Simulation summary

LiMg$_{2}$OsH$_{7}$ in P6$_{3}$/mmc
functional: r²SCAN
calculated energy gap: 3.73 eV

Cs$_{2}$MnO$_{4}$ in Cc
functional: HSE06
calculated energy gap: 2.06 eV